Task: estimate the PET-OMat-S (machine-learned potential) result for ordered Ti2Al0.5Ga0.5C [P-6m2, no. 187].
Answer: formation energy -0.76 eV per atom

Task: estimate the DFT-r2SCAN result for L10 FeNi2Ga [I4/mmm] (remark: doubtful: it relaxed to a cell whose proportions differ from the given one's by over 8%).
Answer: formation energy -0.25 eV per atom

Task: estimate the DFT-r2SCAN result for PbS2 [Fm-3m, no. 225].
Answer: formation energy 0.25 eV per atom

Task: estimate the rSCAN result for TaMoCo [P3m1, no. 156] (remark: doubtful: it includes the strain energy of another functional's geometry).
Answer: formation energy 0.33 eV per atom

Task: estimate the DFT (LDA) result for V2Cu [P-3m1] (remark: doubtful: it includes the strain energy of another functional's geometry).
Answer: formation energy 0.20 eV per atom

Q: What does DFT-r2SCAN give for ordered ZrW0.5Mo0.5 [P4mm, no. 99]?
A: The formation energy is 0.05 eV per atom.

Q: What does LAK give for TaMoN2 [Pmma, no. 51] (remark: doubtful: it includes the strain energy of another functional's geometry)?
A: The formation energy is -0.68 eV per atom.

Task: estimate the MACE-MPA-0 (machine-learned potential) result for CdZn7S6Se2 [P3m1].
Answer: formation energy -0.75 eV per atom

Task: estimate the PET-OMat-S (machine-learned potential) result for Mo2Co5NiAl4 [I4/mmm, no. 139].
Answer: formation energy -0.39 eV per atom

Task: estimate the DFT-r2SCAN result for Hf2Si5C7 [R3m].
Answer: formation energy -0.21 eV per atom

Task: estimate the DFT (LDA) result for AuAlSnSe4 [P1, no. 1].
Answer: formation energy -0.36 eV per atom

Q: What does DFT-PBEsol give for SnSi4CGe4 [I-4m2, no. 119]?
A: The formation energy is 0.26 eV per atom.